Compound; Symmetry; Theory; Remark; ΔHf [eV/atom]
Ga8N5P3; P3m1; DFT-PBE; doubtful: it includes the strain energy of another functional's geometry; 0.2
rhombohedral ordered CuS0.6Se0.4; #160; rSCAN; doubtful: it includes the strain energy of another functional's geometry; -0.2
orthorhombic Ca2ZnGe; #69; SevenNet-l3i5 (machine-learned potential); -; -0.5
Hg3Zn2Se2Te3; R3m; PET-OMAD-S (machine-learned potential); -; -0.3